Simulation summary

## HgCd3STe3 [R3m]
TM results
E$_{f}$: -0.3 eV atom⁻¹

## wurtzite ZnSe [P63mc]
PET-OMat-S (machine-learned potential) results
mean κ$_{lat}$ (T = 300 K): 13.88 W/mK
lattice thermal conductivity κ$_{⊥}$ (normal to c) at room temperature: 13.63 W/mK
c-axis phonon thermal conductivity κ$_{ph}$ at room temperature: 14.37 W/mK
Tr(κ$_{L}$)/3 at room temperature with zero isotopic mass variance: 14.55 W/mK
experiment: ZnSe (F-43m): thermal conductivity = 18 W/(m K) (300 K, CVD material), thermal conductivity = 0.19 W/(cm K) (298 K)

## W2AuPd3 [Pmm2], +2.4% uniaxial strain along [001], other dimensions held
DFT (r2SCAN) results
lowest zone-center optical phonon frequency (negative if imaginary): 68.07 cm^-1

## Sc$_{2}$GaAl$_{2}$N$_{5}$ (scandium gallium aluminum nitride) [R3m]
r2SCAN+D3(BJ) results
effective mass of electrons: 0.47 m₀

## cubic perovskite SnCaO$_{3}$
DFT (LDA) results
lowest zone-center optical phonon frequency (negative if imaginary): -152.4 cm^-1
mean electronic dielectric constant ε$_{∞}$: 4.122
polarization-averaged long-wavelength refractive index: 2.030
extraordinary minus ordinary refractive index: 0.000

## TlInPBi [Cc]
MACE-MPA-0 (machine-learned potential) results
E$_{f}$: 0.1 eV atom⁻¹

## CdBeSSe [P3m1]
PET-MAD-S 1.6 (machine-learned potential) results
B$_{0}$: 64 GPa

## KNa2Sc3Se6 [Cm]
DFT-PBEsol results
calculated energy gap: 1.2 eV

## BaZn2Si2 [P-3m1]
DFT (LDA) results
mean atomic volume: 22 Å³/atom

## NaIBr2 [P63/mmc]
rSCAN results
remark: doubtful: it includes the strain energy of another functional's geometry
E$_{f}$: -1.1 eV atom⁻¹

## Sr-Mg-La-In compound SrMgLaIn [P4mm]
PET-MAD-S 1.6 (machine-learned potential) results
lowest zone-center optical phonon frequency (negative if imaginary): 77.50 cm^-1

## CdAg$_{2}$GeTe$_{3}$Se [Cm]
DFT-PBEsol results
B$_{0}$: 47 GPa